{"compound": "GaInN2", "space_group": "R-3m", "method": "r2SCAN meta-GGA", "lowest optical phonon frequency at Γ (imaginary shown as negative) [1/cm]": 136.2}
{"compound": "Al4NiPt2Co", "space_group": "Cmmm", "method": "DFT (PBEsol)", "DOS within ~0.2 eV of E_F [states/eV per atom]": 0.460}
{"compound": "Sn8PtNi7", "space_group": "P-3m1", "system": "under uniaxial strain of -1.5% in the [1-100] direction", "method": "HSE06 hybrid DFT", "average volume per atom [Å3/atom]": 17.3}
{"compound": "TiV2Mo", "space_group": "Immm", "system": "on the lattice of TiV2Cr", "method": "MACE-MPA-0 (machine-learned potential)", "bulk modulus B_0 [GPa]": 247}
{"compound": "Zn6TiO8", "space_group": "Fm-3m", "method": "SevenNet-0 (machine-learned potential)", "longitudinal sound velocity v_l (polycrystalline) [km s⁻¹]": 5.704, "speed of sound (shear waves, polycrystal) [km s⁻¹]": 2.474, "Debye temperature (elastic) [K]": 376.3}
{"compound": "Fe5NbHf4", "space_group": "P4/mmm", "system": "ferromagnetically ordered", "method": "LDA (VWN)", "DOS within ~0.4 eV of E_F [states/eV per atom]": 0.755, "spin polarization ratio near the Fermi energy [%]": 16.48, "maximum atom-resolved spin moment [μ_B]": 0.504}
{"compound": "Ge2SeTe", "space_group": "Pmn21", "system": "(010) in-plane biaxial strain of +1.2%", "method": "r2SCAN+rVV10", "m_e* [mₑ]": 0.31}
{"compound": "In12AuPtSr2", "space_group": "I4/mmm", "method": "HSE03", "DOS within ~0.4 eV of E_F [states/eV per atom]": 0.290}
{"compound": "ScHBrI", "space_group": "P3m1", "method": "HSE06+D3(BJ)", "calculated VBM–CBM gap [eV]": 2.98}
{"compound": "CaAgBi2", "space_group": "P4/nmm", "method": "HSE06 hybrid DFT", "calculated VBM–CBM gap [eV]": 0.00}
{"compound": "Eu2CuAu3Ge4", "space_group": "C222", "method": "DFT (PBEsol)", "net magnetization [μB per atom]": 1.36}
{"compound": "Pd4B", "space_group": "R-3m", "method": "r2SCAN meta-GGA", "formation energy per atom [eV/atom]": -0.15}
{"compound": "AuLiTi", "space_group": "I4mm", "method": "PBEsol+SOC", "remark": "not the ground state", "net magnetization [μB per atom]": 0.22}
{"compound": "MoBr4", "space_group": "C2/m", "system": "under uniaxial strain of +1.6% in the [001] direction", "method": "rVV10", "net magnetization [μB per atom]": 0.20}
{"compound": "Al3RuNi", "space_group": "Cmmm", "method": "OFR2", "remark": "doubtful: it includes the strain energy of another functional's geometry", "formation energy per atom [eV/atom]": -0.57}
{"compound": "InAu5", "space_group": "P4/mmm", "method": "DFT (PBEsol)", "lowest optical phonon frequency at Γ (imaginary shown as negative) [1/cm]": 40.46}
{"compound": "ZnLi3Ir8Ge4", "space_group": "I4/mmm", "system": "at the lattice parameters of Co8Li3ZnGe4", "method": "r2SCAN meta-GGA", "DOS within ~0.4 eV of E_F [states/eV per atom]": 0.161, "G_VRH [GPa]": 181.6, "Young's modulus E in the Hill approximation [GPa]": 479.2, "stiffness matrix element C11 [GPa]": 694.2, "stiffness matrix element C12 [GPa]": 331.3, "stiffness matrix element C13 [GPa]": 297.8}
{"compound": "AuCsF6", "space_group": "R-3", "method": "r2SCAN meta-GGA", "formation energy per atom [eV/atom]": -1.72}
{"compound": "FeNaCs2Br6", "space_group": "Fm-3m", "method": "PET-OMat-S (machine-learned potential)", "remark": "not the ground state", "bulk modulus B_0 [GPa]": 18}
{"compound": "SnAg2BeTe3S", "space_group": "P1", "method": "DFT (PBEsol)", "median of the optical transition energies [eV]": 2.865}
{"compound": "C4H4N8O2", "space_group": "P21/c", "method": "HISS", "calculated minimum direct energy gap [eV]": 4.127, "reciprocal of the direction-averaged inverse hole effective mass [mₑ]": 3.509}
{"compound": "Cd5SnS2Se4", "space_group": "C2/m", "system": "at the lattice parameters of SnGe5S2Se4", "method": "r2SCAN meta-GGA", "DOS within ~0.4 eV of E_F [states/eV per atom]": 0.064}
{"compound": "SrPdGa", "space_group": "P-62m", "method": "PET-OMat-S (machine-learned potential)", "stiffness matrix element C44 [GPa]": 32.33, "VRH Poisson's ratio": 0.394, "longitudinal sound velocity v_l (polycrystalline) [km s⁻¹]": 3.352, "speed of sound (shear waves, polycrystal) [km s⁻¹]": 1.400, "Debye temperature (elastic) [K]": 166.0}
{"compound": "AlMnGe", "space_group": "Pmmn", "system": "udud magnetic order", "observed": "AlMnGe (Cu2Sb type, P4/nmm): saturation moment per atom 0.567 μB", "method": "r2SCAN meta-GGA", "net magnetization [μB per atom]": 0.00}